r²SCAN gives an O atom (neighbours Zn at 1.90 Å (which has 4 O), Zn at 2.01 Å (4 O), Zn at 2.03 Å (4 O), In at 2.29 Å (5 O); 3.36 Å from the defect) at an O vacancy (charge +2; the missing O was bonded to 2 In and 2 Zn; nearest metals In at 2.1 Å, Zn at 2.4 Å, In at 2.6 Å, Zn at 2.8 Å and Zn at 2.8 Å) in amorphous 5:1:3 indium-gallium-zinc oxide (remark: such values missed their lab check; a learned potential made the glass; includes a lasting rearrangement of the glass) a quadrupole coupling C_Q of ¹⁷O of 4.31 MHz and a field-gradient asymmetry η of 0.65.

r2SCAN+rVV10 with HSE06 band edges predicts that a substitutional Gd impurity at the Mo site (GdMo) in 3R-MoS2 (R3m) (remark: a charge may not be stable; this method missed its lab check) has a lowest stable charge of -3 e.

transition-state theory on PBEsol with r2SCAN+rVV10's prefactor gives a stepped Cu(100) surface with a single Sb adatom at a close-packed step (remark: the same calculation in r2SCAN+rVV10 missed its lab check on barriers) a rate per path of hopping along the step's foot (25 °C) of 1.8e+07 s⁻¹, a rate per path of hopping along the step's foot (100 °C) of 1.9e+08 s⁻¹, a rate per path of hopping along the step's foot (250 °C) of 2.7e+09 s⁻¹ and a rate per path of hopping along the step's foot (400 °C) of 1.2e+10 s⁻¹.

DD-RSH-CAM gives Re on Al's site in luzonite Ga3AlAs4 (P-43m) (an ordered alloy) (remark: a charge may not be stable) a highest stable charge of 2 e.

binary-encounter-Bethe (BEB) theory on G0W0 levels//ωB97X-D3(BJ) predicts that gaseous H2SO4 (name: sulfuric acid) (remark: not checked against measurements) has an electron energy at the peak of the ionization cross section of 98 eV.

G0W0@ωB97X-D3(BJ)//ωB97X-D3(BJ) gives gaseous SnCl3(OSiMe3) (name: trichloro(trimethylsiloxo)tin) (remark: not checked against measurements) a binding energy of occupied level 14 (counted from the highest, with levels of like energy grouped) of 23.2 eV, a binding energy of occupied level 15 (counted from the highest, with levels of like energy grouped) of 25.2 eV, a binding energy of occupied level 16 (counted from the highest, with levels of like energy grouped) of 25.9 eV and a binding energy of occupied level 17 (counted from the highest, with levels of like energy grouped) of 30.0 eV.

PBEsol gives the band of the antisymmetric C-H stretch of CH2 bonded to C and Rh (one mode per cell) at the reacting site after the step ZnEt2 → ZnEt* + Et* on bare Rh(111) (1.0 nm² cell) (remark: the product may have lower forms) a mean length of the stretching bonds of 1.105 Å.

DD-r2SCAN predicts that Ni on B's site in cubic BAs (F-43m) (in its lowest form at each charge) (remark: not checked against measurements) has an isotropic principal value of the elastic dipole (positive if it expands the crystal) (charge 0) of 9.4 eV.

r2SCAN+rVV10//rev-vdW-DF2 gives the elementary step CCOH* → CCO* + H* on the Al/Cu-terminated η2-CuAl(001) surface, with cell axes ordered b < c < a (remark: not checked against measurements) a reaction energy (each species adsorbed separately) of -0.52 eV.

RPBE predicts that a stepped Ni(100) surface with a single Ta adatom at a close-packed step (remark: the same calculation in r2SCAN+rVV10 missed its lab check on metal adatoms; one such structure, met by chance) has an adsorption energy from the free atom, once it has entered or rearranged the surface of -7.695 eV.

HSE06-D3(BJ)//r2SCAN+rVV10 gives the reaction In* + F* + iPrOH(g) → In(OiPr)* + HF(g) at a top In atom (originally bonded to 3 O and 3 F) on F-terminated bixbyite In2O3(111) (3.4 F nm⁻²) (in-plane supercell area: 1.78 nm2) (remark: not checked against measurements) a reaction energy of the ligand's uptake of -0.27 eV.

r2SCAN-D4/SMD//B3LYP-D4 gives the cleavage of the Si–O bond by H3PO4 in water for the Si(OH)3-OSi(OH)3 cluster model of SiO2 (associative alternative to the lowest reaction path identified, at 1 M etchant with 2 more explicit waters) (remark: this method missed its lab check) a Gibbs energy barrier at 25 °C (largest rise from the reactants or any minimum reached first) of 66.5 kJ/mol.

LAK on r2SCAN geometries gives an In atom (bonded to 4 O at 2.03 to 2.11 Å) in amorphous In-Zn oxide (In:Zn = 5:1) (defect-free, quenched sample 6) (remark: such values missed their lab check, which had only other elements; a learned potential made the glass) a quadrupole coupling C_Q of ¹¹⁵In of 204 MHz.

HISS gives a vacancy of Zn in zinc-blende ZnS (F-43m) (net spin 1 μB at charge -1 and 0 μB at charge -2) (remark: one charge is never the lowest (negative U); such values missed their lab check) a vertical emission energy if radiative (electron capture at charge -1) of 2.21 eV, a vertical photoionization energy (electron release from charge -2) of 3.23 eV, a vertical emission energy if radiative (hole capture at charge -2) of 0.70 eV and a vertical photoionization energy (hole release from charge -1) of 1.71 eV.

RPBE on r2SCAN geometries gives Mn diffusion by exchange with a vacancy in hexagonal ZrB2 (P6/mmm) (Zr-site substitutional–vacancy pair, vacancy also on the Zr site) (remark: the same calculation in r2SCAN missed its lab check; may not be converged with the cell's size) an activation energy of diffusion at a fixed vacancy concentration of 4.80 eV.

r²SCAN gives a substitutional Co impurity at the Si site (CoSi) in zincblende GeSi (ordered model, charge q = 0, spin moment 1 μB) (remark: rough, as its electronic state depends on the k-points) a distance from Co to Ge (the nearest Ge) of 2.31 Å, a stretching force constant between Co and Ge (the nearest Ge) of 7.7 eV/Å², a distance from Co to Ge (the 2nd to 4th nearest Ge) of 2.32 Å and a stretching force constant between Co and Ge (the 2nd to 4th nearest Ge) of 6.5 eV/Å².